Calculated properties

| Crystal | Space group | Functional | Result |
|---|---|---|---|
| BaYbI4 | P2/m, no. 10 | HSE06 | computed least direct gap 2.79 eV; computed band gap with spin-orbit coupling 2.18 eV; computed least direct gap with spin-orbit coupling 2.18 eV |
| YAuSnS3 | Pnma, no. 62 | HSE06 | computed least direct gap 1.66 eV; computed band gap with spin-orbit coupling 0.83 eV; computed least direct gap with spin-orbit coupling 1.62 eV |
| Fr2Rb3IO6 | C2/m, no. 12 | HSE06 | computed least direct gap 3.10 eV; computed band gap with spin-orbit coupling 3.09 eV; computed least direct gap with spin-orbit coupling 3.10 eV |
| C13H10N2O8 | P-1, no. 2 | HSE06 | computed least direct gap 3.91 eV; computed band gap with spin-orbit coupling 3.91 eV |